With HSE06, we obtain for Pd7Hg (Fm-3m) a lowest q = 0 optical phonon frequency ν_opt (minus sign if imaginary) of 79.00 cm⁻¹.